First-principles data

NbSiO4 in I41/amd was studied in GW (G₀W₀@r2SCAN), where its calculated smallest direct band-gap energy E_g,dir equals 2.72 eV, its calculated band-gap energy (incl. SOC) equals 2.33 eV, its quasi-particle pole strength at the valence band top equals 0.76 and its Z factor at the conduction band edge equals 0.76.